r²SCAN + transition-state theory gives O_i in a-Ga-Zn-O (Ga:Zn = 1:2) (per-site values, averaged) (remark: a learned potential made the glass; not checked against measurements; it may sooner change its charge at some sites; a lower hop is often missed) a log10 ν for the lowest-barrier move of the extra oxide ion, ν in s⁻¹, q = -2, at 100 °C of 2.5, a log10 ν for the lowest-barrier move of the extra oxide ion, ν in s⁻¹, q = -2, at 250 °C of 5.5 and a log10 ν for the lowest-barrier move of the extra oxide ion, ν in s⁻¹, q = -2, at 400 °C of 7.2.
r²SCAN + transition-state theory predicts that H_i in a-In-Ge-O (In:Ge = 5:1) (per-site values, averaged) (remark: a learned potential made the glass; not checked against measurements) has a log10 of the proton hop rate (s⁻¹) to another O, lowest-barrier hop, charge state +1, 100 °C of 6.1 and a log10 of the proton hop rate (s⁻¹) to another O, lowest-barrier hop, charge state +1, 250 °C of 8.0.
DD-PBE0 + transition-state theory with r²SCAN prefactors gives F_i in a-InGaZnO<sub>4</sub> (quench rate 3 K/ps) (per-site values, averaged) (remark: a learned potential made the glass; not checked against measurements; a lower hop is often missed; one hop doesn't show how mobile it is) a log10 Γ for the lowest-barrier hop of F to another site, Γ in s⁻¹, q = -1, 100 °C of -0.1, a log10 Γ for the lowest-barrier hop of F to another site, Γ in s⁻¹, q = -1, 250 °C of 3.7 and a log10 Γ for the lowest-barrier hop of F to another site, Γ in s⁻¹, q = -1, 400 °C of 5.7.
HSE06 + transition-state theory with r²SCAN prefactors predicts that an O vacancy holding two H in amorphous In-Zn oxide (In:Zn = 1:2) (mean over sites) (remark: a learned potential made the glass; not checked against measurements; a larger cell would probably lower r2SCAN's barrier at some sites) has a log10(Γ/s⁻¹) of the minimum-barrier 2 H(metal) → H(metal) + hydroxyl transition, q = 0, T = 100 °C of -1.5.
HSE06 (relaxed in HSE06) + transition-state theory with r²SCAN prefactors predicts that an O vacancy holding one H in amorphous In-Sb oxide (In:Sb = 5:1) (mean over sites) (remark: a learned potential made the glass; not checked against measurements; in r2SCAN it would probably ionise first at some sites) has a base-10 logarithm of the transition-state-theory rate (per second) of the lowest-barrier H hop between metal neighbors, q = +1, 100 °C of -9.1, a base-10 logarithm of the transition-state-theory rate (per second) of the lowest-barrier H hop between metal neighbors, q = +1, 250 °C of -2.6 and a base-10 logarithm of the transition-state-theory rate (per second) of the lowest-barrier H hop between metal neighbors, q = +1, 400 °C of 1.0.
HSE06 + transition-state theory with r²SCAN prefactors gives a vacancy-trapped H atom on an O site in amorphous In–Ga–Sn–Zn–O, In:Ga:Sn:Zn = 2:1:1:2 (per-site values, averaged) (remark: a learned potential made the glass; not checked against measurements) a base-10 logarithm of the transition-state-theory rate (per second) of the lowest-barrier H hop between metal neighbors, q = +1, 100 °C of -6.5, a base-10 logarithm of the transition-state-theory rate (per second) of the lowest-barrier H hop between metal neighbors, q = +1, 250 °C of -0.7 and a base-10 logarithm of the transition-state-theory rate (per second) of the lowest-barrier H hop between metal neighbors, q = +1, 400 °C of 2.5.
DD-PBE0 + transition-state theory with r²SCAN prefactors predicts that an O vacancy filled by one H in amorphous In-Ga-Zn oxide, In:Ga:Zn atomic ratio 3:2:1 (per-site values, averaged) (remark: a learned potential made the glass; not checked against measurements; in r2SCAN it would probably ionise first at some sites) has a log₁₀ Γ (Γ in s⁻¹), minimum-barrier hop from metal-bonded H to hydroxyl, charge +1, T = 100 °C of -2.3, a log₁₀ Γ (Γ in s⁻¹), minimum-barrier hop from metal-bonded H to hydroxyl, charge +1, T = 250 °C of 2.1 and a log₁₀ Γ (Γ in s⁻¹), minimum-barrier hop from metal-bonded H to hydroxyl, charge +1, T = 400 °C of 4.6.
HSE06 (relaxed in HSE06) + transition-state theory with r²SCAN prefactors predicts that Cl on O's site in amorphous In-Ga oxide (In:Ga = 1:5) (mean over sites) (remark: a learned potential made the glass; not checked against measurements; a lower hop is often missed; one hop doesn't show how mobile it is) has a log10 Γ for the lowest-barrier hop of Cl to another site, Γ in s⁻¹, q = +1, 100 °C of -14.9, a log10 Γ for the lowest-barrier hop of Cl to another site, Γ in s⁻¹, q = +1, 250 °C of -6.9 and a log10 Γ for the lowest-barrier hop of Cl to another site, Γ in s⁻¹, q = +1, 400 °C of -2.4.
HSE06 (relaxed in HSE06) + transition-state theory with r²SCAN prefactors predicts that interstitial H in amorphous In2O3 (in cells of 150 atoms) (per-site values, averaged) (remark: a learned potential made the glass; not checked against measurements) has a log10 of the proton hop rate (s⁻¹) to another O, lowest-barrier hop, charge state +1, 100 °C of 3.8, a log10 of the proton hop rate (s⁻¹) to another O, lowest-barrier hop, charge state +1, 250 °C of 6.4 and a log10 of the proton hop rate (s⁻¹) to another O, lowest-barrier hop, charge state +1, 400 °C of 7.8.